Calculated properties

When atomic I adsorbed on Ru(0001) precovered with 3.1 Me-amd per nm² (1.59 nm² cell, Me-amd: N,N'-dimethylacetamidinate) is calculated with r2SCAN+rVV10//rev-vdW-DF2 (remark: the same calculation in rev-vdW-DF2 missed its lab check on clean surfaces; the clean surface's cell may differ in width), the change in adsorption energy from the clean surface (positive if weaker) is 0.49 eV.